First-principles data

Formula  Space group  Case  Method  Remark  Result
β-Si<sub>3</sub>N<sub>4</sub>(0001) with respective NH<sub>2</sub> and NH surface densities of 6.0 and 6.0 nm⁻²  -  reaction Ga-N-H* + TiCl4 → Ga-N-TiCl3* + HCl (next cycle's ligand exchange; following N-H* + GaMe3 → N-GaMe2* + CH4 and then N-GaMe2* + NH3 → N-GaMe(NH2)* + CH4 and then N-GaMe(NH2)* + NH3 → N-Ga(NH2)2* + CH4; the grafted Ga is bonded to one N and one NH2 of the surface), calculated in a cell of 1.50 square nanometers  rev-vdW-DF2//r²SCAN+rVV10  r2SCAN+rVV10 missed its lab check on barriers; a higher saddle may lie on the way; the path ends above the lowest product, and the step's own rise may be far lower  overall ΔE‡ including the desorption step (greatest rise from any state to any that follows it) 1.76 eV
perovskite-phase PbTiO<sub>3</sub> with Zr occupying 6 of the Ti sites in 8 formula units  -  one SQS realization, stress-free, space group Cc, pseudocubic lattice axes a ≤ b ≤ c, monodomain at 0 K, mechanically clamped  r²SCAN+rVV10 with PBEsol's Born charges and ε∞  not checked against measurements; the cell is polar, so this may be a frozen ferroelectric's response  relative permittivity ε<sub>r</sub> in the b direction from the D–E chord between ±1 MV/cm 129; b-axis induced polarization at E = 1 MV/cm (stiffer bias polarity) 8.15 μC/cm²; stored energy density at 1 MV/cm along the b axis for the stiffer field polarity 3.82 J/cm³; P<sub>ind</sub> along b at 1 MV/cm (softer field polarity) 14.52 μC/cm²; energy storage density at 1 MV/cm along b, in the softer direction 8.44 J/cm³
interstitial H near the Al<sub>2</sub>O<sub>3</sub>/In<sub>0.5</sub>Ga<sub>0.5</sub>As(110) interface  -  0.3 Å into the amorphous Al2O3 from interface 2, the lower (110) face of In0.5Ga0.5As against Al2O3, bonded to 1 As at charge +1, bonded to 1 As at charge -1  DFT (r2SCAN)  one site in one model; shallow levels aren't counted  stable charge state q for E<sub>F</sub> anywhere in the In<sub>0.5</sub>Ga<sub>0.5</sub>As band gap 1 e
TaC (tantalum monocarbide)  Fm-3m  free-standing (100) nanofilm (thickness 1.12 nm), number of atomic layers N = 5  PBEsol on rescaled r²SCAN geometries  this method missed its lab check on elements' work functions  electron work function 3.73 eV
parallel bilayer of GaSe-type AlSe on GaSe sliding from AbbA BccB to AbbA CaaC stacking  -  registry given bottom first, anions in caps, strained to a shared lattice constant a  r²SCAN+rVV10  not checked against measurements  sliding barrier (out of AbbA CaaC stacking) 12.84 meV per unit cell; sliding barrier per area (out of AbbA CaaC stacking) 1.057 meV/Å²; sliding barrier (out of AbbA BccB stacking) 12.78 meV per unit cell
amorphous gallium-zinc oxide (2:1 Ga:Zn)  -  O atom (neighbours Ga at 1.89 Å (which has 4 O), Ga at 1.92 Å (4 O), Ga at 1.94 Å (4 O); 2.19 Å from the defect) at an O vacancy (charge +2; the missing O was bonded to 3 Ga; nearest metals Ga at 1.7 Å, Ga at 1.9 Å, Ga at 2.5 Å, Ga at 3.3 Å and Zn at 3.3 Å)  r²SCAN with half a core hole  such values missed their lab check; a learned potential made the glass; includes a lasting rearrangement of the glass  O K-edge XAS onset shift vs. the same atom in the defect-free structure 0.37 eV; O K-edge NEXAFS centroid shift referenced to the same atom without the defect -0.30 eV
bare RuO2(110)  -  ordered monolayer of the phosphonic acid C8H19O3P (R-PO(OH)2 → RPO3H* + H*, R = octyl, H* on a surface anion)  r²SCAN+rVV10 on rev-vdW-DF2 geometries  not checked against measurements; r2SCAN+rVV10's magnetism here may be an artefact; a small difference, which magnifies errors; at one density or more, without spin, though the layer may be magnetic  ΔE per added molecule (2.55 → 3.40 molecules/nm², ΔE < 0 favorable) -2.3 eV
MgZn3Se4  P-43m  W on Zn's site, an ordered alloy  DFT (r2SCAN)  the spin is unsure; this charge state isn't settled  W site-projected magnetic moment inside the PAW augmentation sphere, defect charge +2 1.61 Bohr magnetons; W site-projected magnetic moment inside the PAW augmentation sphere, defect charge -1 3.43 Bohr magnetons
rearranged form of amorphous SiO2 with free OH, after adsorbing 2.8 HCl per nm²  -  reaction HCl(g) → HCl(surface, split or whole), 1.45 nm² cell  RPBE//r²SCAN+rVV10  not checked against measurements; a rebuilt layer, which a real surface needn't reach; its edge-sharing tetrahedra may be unusually reactive; one patch of a glass that a learned potential made  mean energy change of the reaction on going from zero to this coverage -0.88 eV; incremental reaction energy, averaged from 1.4 per nm² up to this coverage -0.19 eV
zircon-type hafnium orthosilicate  -  (Y<sub>Hf</sub> + F<sub>O</sub>) complex, charge -1, spin 1/2, about Cs symmetry, nucleus: O with 1 Si at 1.64 Å and 2 Hf at 2.12 to 2.18 Å, 2.88 Å from the atom with the most spin  hybrid DFT (HSE06)  this charge is never the stable one  ¹⁷O principal hyperfine coupling constant (smallest in magnitude) -58.1 MHz; intermediate-magnitude principal value of the ¹⁷O hyperfine tensor -58.2 MHz; oxygen-17 hyperfine interaction tensor eigenvalue farthest from zero -80.8 MHz; core spin-polarisation contribution to A<sub>iso</sub>(¹⁷O) 4.84 MHz
product-side complex of the gas-phase protolysis Sc(N(CH<sub>3</sub>)<sub>2</sub>)3 + CH<sub>3</sub>OH = Sc(N(CH<sub>3</sub>)<sub>2</sub>)2(CH<sub>3</sub>O) + HN(CH<sub>3</sub>)<sub>2</sub>  -  singlet state  ωB97X-D3(BJ)  -  distance between the H and N atoms that become bonded in the reaction 1.02 angstrom; Mayer bond order of the H–N bond formed in the reaction 0.95
CdI2-type hafnium disulphide  -  Pb<sub>Hf</sub>  r²SCAN+rVV10 with HSE06 band edges  -  lower limit of the stable charge states -2 e
InSb (F-43m) with Cd on 3.12% of the In sites (4.5×10²⁰ cm⁻³)  -  periodic array of neutral dopants, at the undoped r2SCAN+rVV10 lattice, no spin-orbit coupling  LAK on r²SCAN geometries  not checked against measurements  Fermi level position below the valence band maximum 0.193 eV; distance of the Fermi level below the bottom of the conduction band 0.534 eV
Si at the Σ13 (510)[001] STGB in fcc Cu  -  most stable interstitial segregation site, A = 0.98 nm² per solute atom  DFT (r2SCAN)  this method missed its lab check  impurity segregation energy with respect to the substitutional position in bulk Cu (negative = attractive) -0.11 eV
zincblende cadmium sulphide  -  Te<sub>S</sub>  DFT (r2SCAN)  -  minimum Te–Cd interatomic distance in charge state +1 2.80 angstrom; off-center displacement of Te (charge state +1) 0.04 angstrom
near-interface Al vacancy in Al<sub>2</sub>O<sub>3</sub>/Al<sub>0.25</sub>Ga<sub>0.75</sub>N(0001)  -  6.0 Å into the Al0.25Ga0.75N from interface 1, the Ga face, (0001), of Al0.25Ga0.75N against Al2O3, at a site bonded to 4 N, Fermi level at the VBM of Al0.25Ga0.75N, against fcc Al  DFT (r2SCAN)  one site in one model; a broken-symmetry spin state; not checked against measurements  defect formation energy in charge state +1 9.18 eV